Calculated properties

At the HSE level, a vacancy of O next to interstitial H in HfZrO4 in Pc (on the O site with 2 Hf + 2 Zr neighbours at a mean 2.19 Å, net spin 0 μB at charge -1 and 1 μB at charge -2, in a metastable form at charge -2) (remark: such barriers missed their lab check, and real ones can be far lower) shows a classical capture barrier from the configuration-coordinate curves (electron capture at charge -1) of 0.07 eV. According to RPBE on rescaled PBEsol geometries, adsorbed atomic O on the (110) surface of NiAl in Pm-3m (unreconstructed, with the step along [1-11], on the vicinal (5 4 -1) surface with terraces 10.5 Å wide, one O per 9.9 Å of step, with O at the step, bonded to 1 Al of the step's edge, 1 Al of the step's foot and 1 Ni of the step's edge) (remark: not checked against measurements) has an energy relative to its best terrace site of -0.25 eV. According to rev-vdW-DF2 on r²SCAN+rVV10 geometries, the reaction Se-Se + CH3OH → Se-OCH3 + H-Se of one molecule with one Se-Se bond in amorphous GeSe2 (at one 2.31 Å bond picked for a low product, with the attacked Se bonded to 1 Se and 1 Ge, and the leaving Se to 1 Se and 1 Ge at an angle of 108° to the bond) (remark: the same calculation in r2SCAN+rVV10 missed its lab check on reaction energies; a learned potential made the glass) has a reaction energy (from the free gas and the empty glass, negative if favourable) of 0.68 eV. According to DFT-LDA, P42/nmc tetragonal ZrO₂, Ga on 12.5% of cation sites, compensating O vacancies on 3.12% of O sites (epitaxially strained to the (001) plane of the polar phase at -2% biaxial strain, in its own lowest-energy orientation, single Zr₂₈Ga₄O₆₂ SQS) (remark: the same calculation in r2SCAN+rVV10 missed its lab check; the tetragonal cell is distorted, and is tetragonal only on average) has an energy relative to the monoclinic film of -27.4 meV per formula unit. According to r²SCAN, the Nb_Mo-P_S complex in 2H-MoS₂ (2H polytype, at the measured lattice, charge 0, atom: P with 2 Mo at 2.40 Å and 1 Nb at 2.46 Å, part of the defect) has a Bader charge of P (ground state) of -0.49 e. According to HSE, F on O's site next to Sr on La's site in hexagonal La2O3 in P-3m1 (charge +1, spin 1/2, on the O site with 6 La at a mean 2.73 Å, about C1 symmetry, nucleus: La with 7 O at 2.31 to 2.81 Å, 2.81 Å from the atom with the most spin) (remark: a lower, rearranged state exists) has a net spin on the atom (in its Voronoi cell) of -0.001 electrons, a net p spin on the atom (in its PAW sphere) of 0.002 electrons, a net d spin on the atom (in its PAW sphere) of -0.003 electrons and a net f spin on the atom (in its PAW sphere) of 0.001 electrons. According to GGA-PBEsol, monolayer NbOI₂ in the NbOI₂-type structure (+2% uniaxial strain along the halogen-bridged direction with the perpendicular axis clamped, polar-start relaxation) (remark: not checked against measurements) has a computed band gap of 0.59 eV. According to r²SCAN, the Ga_Si-Mg_Si complex in α-quartz SiO₂ in P3₂21 (lowest-energy configuration for each charge state) (remark: not checked against measurements) has a relaxation volume (charge 0) of 9.8 Å³.